compound, symmetry, system, functional, remark, result
antiparallel bilayer of H-MoTe2 in AbA BaB stacking, -, "sites lettered from the bottom, anions in capitals", rev-vdW-DF2, not checked against measurements; sensitive to the choice of valence shells, interlayer gap Δz between the interfacial atomic planes 3.402 Å
an adatom of O on free-standing monolayer MoSi2N4, -, -, r2SCAN+rVV10, not checked against measurements, neutral-state formation energy with gaseous O2 as the reference phase 0.82 eV
amorphous ternary oxide containing gallium and zinc in a mole ratio of 1 to 5, -, "Zn atom (bonded to 4 O at 1.93 to 2.05 Å) (the lower in coupling of 2 such), defect-free, quenched sample 2", HSE06 on r2SCAN geometries, such values missed their lab check; a learned potential made the glass, ⁶⁷Zn NMR quadrupolar coupling parameter C_Q 20.6 MHz
amorphous oxide with a metal composition of In:Ga:Zn = 10:1:1, -, "O atom (bonded to 4 In; 3.53 Å from the defect) at interstitial H (charge +1; as a hydroxyl; nearest metals In at 2.5 Å, In at 2.6 Å, In at 2.8 Å, In at 2.9 Å and In at 2.9 Å)", DFT (r2SCAN), "such values missed their lab check; a learned potential made the glass; the structure isn't a minimum in HSE06; includes a lasting rearrangement of the glass; the sign means little, as η is near 1", ¹⁷O NMR quadrupolar coupling parameter C_Q 2.41 MHz; electric-field-gradient (EFG) asymmetry η 0.97
"clean (010) face of orthorhombic NiSi (Pnma, shortest axis b)", -, "Cl atom (bonded to Si of the surface; one of 2 alike) of reacted SnCl4 (split into Cl2Sn (on Ni and Si) and 2 × Cl (on Si)), coverage 0.89 per nm²", PBEsol ΔSCF on r2SCAN+rVV10 geometries, "not checked against measurements; the thin slab distorts; the surface is metastable, as it has a lower form; other products may be lower", ΔE_B(Cl 2p3/2) relative to Sn-bonded Cl in SnCl4 gas with the surface's pre-adsorption work function added -2.77 eV
"AlN(10-10), with one OH on each top Al and one H on each top N, after replacing 4.3 OH per nm² by F", -, 0.93 nm² cell, r2SCAN+rVV10, the starting surface has a lower form, "E_vac(modified) − E_vac(unmodified), each relative to the potential deep in the slab 1.00 eV"
gaseous AsI2⁺, -, "singlet, cation of: arsenic diiodide", ωB97X-D3(BJ), -, center-to-ligand As-I separation 2.403 Å; angle subtended at As by two I atoms 104 degrees
bare RuAl(110) surface, -, "surface Ru atom (bonded to 6 Al and 4 Ru, and to 2 C of the adsorbate; 0.2 Å above the adsorbate-free surface's top heavy atom) beside intact adsorbed tricarbonyl(1,3-cyclohexadiene)ruthenium, coverage 1.00 per nm²", PBEsol ΔSCF on r2SCAN+rVV10 geometries, "its lab check passed, but had no case like this", XPS chemical shift of Ru 3d5/2 from the substrate component 0.56 eV
baddeleyite-type HfO2, -, "Si substituting for Hf next to C substituting for O, charge -2, on the O site with 4 Hf at 2.14 to 2.25 Å, atom: C with 1 Si at 1.84 Å and 3 Hf at 2.24 to 2.30 Å, part of the defect", DFT (r2SCAN), -, ground-state Bader charge of C -2.10 e
"Sr:HfO2 in the antipolar Pbca phase, 3.12 cation% Sr, with compensating V_O on 1.56% of O sites", -, "clamped to the polar phase's (111) plane at -2% biaxial strain, in its own lowest orientation, one quasi-random Hf31SrO63 cell", DFT-LDA, not checked against measurements, energy relative to the polar o-phase (Pca2_1) film -25.7 meV per formula unit
reaction Mg(O2CH)2(g) + e⁻ → Mg(O2CH)⁺(g) + O2CH⁻(g) + e⁻, -, -, B2GP-PLYP-D3(BJ)//ωB97X-D3(BJ), not checked against measurements, 0 K thermochemical limit for the reaction 9.15 eV
a-Al2O3 between two Mo(110) contacts (6.2 extra O/nm²), -, Al atom (bonded to 6 O at 1.87 to 2.09 Å; bonded to the added O; 3.3 Å into the amorphous Al2O3 from the electrode's outer plane) at interstitial O (3.5 Å into the amorphous Al2O3 from the electrode's outer plane) in a stack, LAK ΔSCF on r2SCAN geometries, "atoms' shifts narrowly missed their lab check; one small model of the interface; the stack has a lower, rebuilt form; includes a wider rearrangement of the stack; the frozen core made Al's shifts 12% off in test molecules", Al 2p chemical shift relative to the same atom in the absence of the defect -0.32 eV
monoclinic ZrO2, -, "Ge substituting for Zr next to Cl substituting for O, charge +1, on the O site with 3 Zr at 2.05 to 2.16 Å, atom: Ge with 5 O at 1.83 to 1.96 Å and 1 Cl at 2.32 Å, part of the defect", HSE06 ΔSCF on r2SCAN geometries, such values missed their lab check, Ge 2p core-level binding energy shift relative to substitutional Ge on the Zr site in charge state 0 0.29 eV
an O vacancy in amorphous InGaZnO4 of low density (4.75 g/cm³), -, -, HSE06 (relaxed in HSE06), a learned potential made the glass; not checked against measurements; the RPA puts such levels lower in energy, SD over samples of the (+2/0) charge-transition level between the most stable sites of each charge 0.05 eV
"Pt(PF3)4/PtSi(011), Si-terminated, axes b < a < c", -, -, rev-vdW-DF2, this method missed its lab check on binding energies, adsorption free energy in the harmonic approximation at 200 °C and 10 Pa 0.83 eV; adsorption free energy in the harmonic approximation at 300 °C and 10 Pa 1.10 eV; adsorption free energy in the harmonic approximation at 400 °C and 10 Pa 1.36 eV
"hydrogenated amorphous silicon nitride (a-SiN:H, 20 at.% H, Si44N62H26 supercell)", -, "reaction Si-H + CH3OH → Si-OCH3 + H2 of one molecule with one Si-H bond, at one 1.48 Å bond picked for a low transition state, with the attacked Si bonded to 1 H and 3 N, and the leaving H to 1 Si", transition-state theory on r2SCAN+rVV10, not checked against measurements; the glass is a bond-switching model; no tunnelling or back reaction, "log10 of the attempt frequency in s⁻¹ at 25 °C, including the zero-point energy factor 13.4; decadic logarithm of the rate coefficient in s⁻¹ for a molecule in the site neighbouring the bond at 400 °C 1.0; lg r at 400 °C (reaction frequency r per bond in s⁻¹, gas uptake equilibrated at 1 bar) 0.0; log10 of the attempt frequency in s⁻¹ at 400 °C, including the zero-point energy factor 12.3; decadic logarithm of the rate coefficient in s⁻¹ for a molecule in the site neighbouring the bond at 900 °C 5.5; lg r at 900 °C (reaction frequency r per bond in s⁻¹, gas uptake equilibrated at 1 bar) 2.3"
surface dissociation step N(CH3)3* + * → CH3N(CH2)CH3* + H* on Al/Rh-terminated RhAl(110), -, -, rev-vdW-DF2, not checked against measurements, ΔE_rxn (species adsorbed separately) -0.01 eV
one Ca atom on substrate-free monolayer 1H-MoS2 with a Mo-centred vacancy including three of its first-shell S atoms (cut from the top face), -, -, rev-vdW-DF2 on r2SCAN+rVV10 geometries, the same calculation in r2SCAN+rVV10 missed its lab check, "binding energy at the global-minimum site with respect to the free atom, positive if bound 3.87 eV; saddle-point energy for passing through, measured from the free-atom limit -2.63 eV; ΔE at the most stable site, relative to an adatom on the defect-free sheet -2.52 eV; energy at the top of the pass-through path measured from the adatom state on the pristine monolayer -1.28 eV"
N on O's site in amorphous Ga-Zn oxide (Ga:Zn = 1:1), -, "at an O site originally bonded to Ga at 1.80 Å, Ga at 1.83 Å, Zn at 1.95 Å, Fermi level at the conduction band minimum, against ½N2 and ½O2", hybrid DFT (HSE06), "a learned potential made the glass; not checked against measurements, and a related check on crystals missed; a single hole may be bound too weakly; one site in one model", energy required to form the defect in charge state 0 4.60 eV
gaseous ZrCl2(OH)⁺, -, "singlet, cation of: dichloro(hydroxo)zirconium", ωB97X-D3(BJ), -, ZPE correction 0.428 eV; smallest harmonic wavenumber 92 cm⁻¹; maximum harmonic wavenumber ν̃_max 3861 cm⁻¹
gaseous GaMe(tBu)⁻, -, "singlet, anion of: (tert-butyl)(methyl)gallium", ωB97X-D3(BJ), -, ZPE correction 4.180 eV
"HF/hydroxylated Y2O3(111) (bixbyite, 4.1 HF per nm² adsorbed on a surface with 3.1 bridging OH per nm²)", -, "removal of one surface atom as YF3(g), 1.94 nm² cell", rev-vdW-DF2//r2SCAN+rVV10, not checked against measurements; an upper bound, "minimum removal energy over the sites sampled, any ligands coming from the surface 5.70 eV"
"P21/c HfO2 with 6.25% of the cations replaced by Mg, charge-balanced by O vacancies at 3.12% site concentration", -, "clamped to the polar phase's (111) plane at 0% biaxial strain, in its own lowest orientation, one quasi-random Hf30Mg2O62 cell", DFT (r2SCAN), not checked against measurements; the monoclinic phase is strongly distorted, calculated E_g (counting any defect levels) 4.4 eV
bare Rh(111), -, "C atom (in C10H10Co2O4; bonded to O and Co, and to Rh of the surface) of reacted dicobalt hexacarbonyl tert-butylacetylene (split into C10H10Co2O4 (on Rh) and 2 × CO (on Rh)), coverage 1.01 per nm²", RPBE ΔSCF on r2SCAN+rVV10 geometries, not checked against measurements; other products may be lower, "core-level C 1s binding-energy shift (relative to C bonded to O and Co in gaseous CCTBA, after adding the adsorbate-free surface's work function) -2.73 eV"
rutile GeO2, "P42/mnm, no. 136", "C substituting for O, neutral, 1e20 defects/cm³, 300 K, relaxation-time approximation", PBEsol (partly with r2SCAN force constants) + T-matrix and Boltzmann transport, the same calculation in r2SCAN missed its lab check; the change in the bonds probably reaches beyond the atoms calculated, cut-off frequency below which phonon modes account for 50% of the lattice heat conduction 3.9 THz; mean free path below which phonons carry 50% of the heat 56 nm
gas-phase electron-impact dissociative ionization e + WSF3 → WSF2⁺ + F + 2e, -, -, ωB97M-V//ωB97X-D3(BJ), not checked against measurements, 0 K thermochemical limit for the reaction 13.67 eV
polar orthorhombic (Pca21) Hf0.75Zr0.25O2, -, "stress-free, one quasi-random Hf24Zr8O64 cell, single domain, axis 1 the long one and 3 along the polarization as counted from fluorite", r2SCAN+rVV10, not checked against measurements, elastic constant C44 96 GPa; elastic constant C55 98 GPa; elastic constant C66 139 GPa
(001) silicon with a nitrided SiO2 dielectric, -, O atom (bonded to 2 Si at 1.64 Å with an angle of 134°; 2.7 Å from the defect's centre; 0.2 Å into the amorphous SiO2 from the interface) at a regular Si-Si bond with added H (charge +1; 1.2 Å into the Si from the interface) in a stack, PBEsol ΔSCF on HSE06 geometries, atoms' shifts narrowly missed their lab check; one small model of the interface, O 1s chemical shift relative to the same atom in the absence of the defect 0.67 eV; initial-state component of the O 1s CLS vs. the same atom in the defect-free cell 0.67 eV; final-state contribution to the O 1s core-level shift relative to the same atom without the defect 0.00 eV
RuF(CO)⁻ + F dissociation channel of isolated RuF2(CO)⁻, -, -, ωB97M-V//ωB97X-D3(BJ), not checked against measurements, 0 K dissociation energy 4.80 eV
gaseous Fe(C4H6), -, name: (butadiene)iron, ωB97M-V//ωB97X-D3(BJ), not checked against measurements; a ground state's spin is unsure; spin-contaminated, AEA 0.61 eV; anion vertical detachment energy 0.65 eV
aqueous-phase [Co(NH3)(OH)(H2O)4]2+, -, "octahedral, singlet", ωB97M-V/SMD//B3LYP-D4 with no outer waters, -, IAO partial charge of Co 1.45 e; intrinsic atomic orbital charge on the ammonia ligand 0.34 e; IAO charge per coordinated H2O (avg.) 0.19 e; q_IAO(OH ligand) -0.54 e; charge of the most positive hydrogen atom in the intrinsic atomic orbital basis 0.449 e
B at the Σ5 (001) twist grain boundary in bcc Mo, -, one solute atom per 0.99 nm², DFT (PBEsol), the same calculation in r2SCAN missed its lab check, min E_seg vs. interstitial solute in bulk Mo (E_seg < 0: segregation favored) -3.36 eV